Computed values

We ran OFR2 on Ni2CuGa (P4/mmm) (+6.75% shear strain between [110] and [001]) and found that its density of states within about 0.2 eV of the Fermi level is 0.339 states/eV per atom, its energy relative to the unstrained cell is 20.16 meV/atom and its shear stress is 8.418 GPa.

When tetragonal Mo1 Ni1 Si2 (P4/nmm, #129) is calculated with r2SCAN, the density is 6.764 g/cm³, the mean distance to the nearest neighbour is 2.391 Å, the lattice constant a is 3.481 Å, the lattice constant c is 8.542 Å and the mean distance from the Mo site to its 12 nearest neighbours is 2.719 Å.

When AlPS4 (P222) is calculated with rev-vdW-DF2, the formation energy is -0.66 eV per atom.

We ran r²SCAN+D4 on orthorhombic Be1 Te2 Zn1 (Pmn2$_1$, #31) (remark: doubtful: it includes the strain energy of another functional's geometry) and found that its formation energy is -0.50 eV per atom.

We ran HSE06 on Zr2Ti2PbGa (I4mm) and found that its density of states within about 0.2 eV of the Fermi level is 0.514 states/eV per atom, its spin polarisation near the Fermi level is 3.11 % and its largest spin moment on one atom is 0.996 μB.

When rhombohedral ordered Cs$_{0.5}$K$_{0.5}$H (R3m, #160) (cell parameters taken from RbKH$_2$) is calculated with PBEsol (remark: without LO-TO splitting), the highest zone-center phonon frequency is 794 cm⁻¹.

We ran HSE06 on tetragonal Au2 In1 Y3 (P4/mmm, #123) (ε$_{biax}$ = +2% in the (100) plane, all other strains zero) and found that its calculated band gap is 0.00 eV.

When tetragonal Cu2 In1 Pt1 (I$\bar{4}$m2, #119) is calculated with SevenNet-0 (machine-learned potential), the lowest optical phonon at the zone centre (negative if imaginary) is 90.09 cm⁻¹.